WZrGe in P3m1 by SCAN => formation energy 0.1 eV per atom
GaB₃SbAs₃ in Ima2 by PBE+D3(BJ) (remark: doubtful: it includes the strain energy of another functional's geometry) => formation energy 0.2 eV per atom
Sr2ZrTiO6 in Fm-3m by revPBE (remark: doubtful: it includes the strain energy of another functional's geometry) => formation energy -3.0 eV per atom
TaTiN2 in P-6 by TPSS (remark: doubtful: it includes the strain energy of another functional's geometry) => formation energy -1.3 eV per atom
AlB2-type HfB₂ by DFT-PBEsol => formation energy -1.1 eV per atom [experiment: formation enthalpy -336.6 kJ/mol (hexagonal, 298 K)]
VNb₃C₂N₂ in R3m by PET-OMAD-S (machine-learned potential) => formation energy -0.9 eV per atom
Sc₂BiLuO₆ in R32 by DFT-r2SCAN (remark: doubtful: it includes the strain energy of another functional's geometry) => formation energy -3.1 eV per atom
Ba₂SbTaO₆ in P4/mmm by DFT-PBE => formation energy -2.5 eV per atom
ScAlN2 in P3m1 by DFT-PBEsol => formation energy -1.5 eV per atom
NbZrTi2O8 in Imm2 by DFT-PBE => formation energy -3.0 eV per atom
Ti₂PbSrO₆ in Imm2 by DFT-PBEsol => formation energy -2.8 eV per atom
Ge₂SSe in P2₁/c by rev-vdW-DF2 => formation energy -0.3 eV per atom
Zr₂SnBaO₆ in I4̄2m by DFT (LDA) (remark: doubtful: it includes the strain energy of another functional's geometry) => formation energy -3.2 eV per atom
SnSi2CGe2 in P3m1 by rev-vdW-DF2 => formation energy 0.3 eV per atom
Ga₅P₃As₂ in R3m by DFT-r2SCAN (remark: doubtful: it includes the strain energy of another functional's geometry) => formation energy -0.5 eV per atom
ScP2 in P6/mmm by DFT-PBE => formation energy -0.5 eV per atom